gas-phase reaction NH3 + cyclo[OSiH2OSiH2OSiH2OSiH2] → NH2SiH2OSiH2OSiH2OSiH2OH, second reactant: a molecular model of a siloxane ring of four Si; surface modeled: silica by ωB97M-V//ωB97X-D3(BJ) (remark: not checked against measurements) => activation enthalpy at 298 K (from separated reactants, singlet path) 116.4 kJ/mol
two-atom system of uncharged Sb and I in free space, putative electronic ground state by scalar-relativistic r²SCAN => highest occupied orbital energy (0.35 Å apart) -1.95 eV, highest occupied orbital energy (0.4 Å apart) -2.03 eV, highest occupied orbital energy (0.45 Å apart) -5.09 eV, highest occupied orbital energy (0.5 Å apart) -6.16 eV, highest occupied orbital energy (0.6 Å apart) -4.88 eV, highest occupied orbital energy (0.7 Å apart) -4.42 eV
the gas-phase reaction SiH3(OEt) → SiH2(OEt) + H by a collision-limit estimate on PBE0-D3(BJ) (remark: not checked against measurements) => log10 of an upper bound on the high-pressure rate constant in s⁻¹ (200 °C) -23.3, log10 of an upper bound on the high-pressure rate constant in s⁻¹ (300 °C) -16.2, log10 of an upper bound on the high-pressure rate constant in s⁻¹ (400 °C) -11.3
sapphire (aluminium oxide), Al-site In (In_Al), charge state -2, off-center In, free-carrier scattering neglected, defect concentration 1×10²⁰ cm⁻³, 300 K, RTA by HSE06 (partly with r²SCAN force constants) + T-matrix and Boltzmann transport (remark: the same calculation in r2SCAN missed its lab check on dopants that give free carriers; the defect's scattering is probably a little low; may not be converged in the phonon mesh) => phonon frequency (below which 50% of the heat is carried) 4.7 THz, phonon mean free path (below which 50% of the heat is carried) 35 nm
ZrO2(-111) (monoclinic, clean surface), F atom (in C4F4; bonded to C; F-C 1.35 Å; one of 2 alike) of reacted hexafluorobutadiene (split into C4F4 (on O and Zr) and 2 × F (on Zr)), θ = 0.75 nm⁻² by r²SCAN on r²SCAN+rVV10 geometries (remark: other products may be lower) => Bader charge of F (ground state) -0.65 e, Bader charge of F (with the core hole, counting its charge) 0.06 e, adsorbate's gain of Bader electrons with the core hole (which overstates the charge transfer) 0.31, range of the initial-state F 1s shifts over the like atoms (highest less lowest) 0.32 eV
the gas-phase reaction WF6 + SiF(OH)(OSiH3)2 → W(OSiF(OSiH3)2)F5 + HF, second reactant: a molecular model of a silanol beside a fluoride; surface modeled: silica by PBE0-D3(BJ)//ωB97X-D3(BJ) (remark: not checked against measurements) => activation enthalpy at 298 K (from separated reactants, singlet path) 55.0 kJ/mol
atomic O adsorbed on bare bixbyite Y2O3(111), θ = 0.52 nm⁻² by r²SCAN+rVV10 (remark: not checked against measurements) => adsorption energy (negative if bound) -2.98 eV, adsorption energy (against half a free O2 molecule) -0.14 eV
the reaction CHC(CH)O* → CHCO* + CH* on Ru(10-15) by r²SCAN+rVV10//rev-vdW-DF2 (remark: not checked against measurements) => reaction energy (each species adsorbed separately) -0.62 eV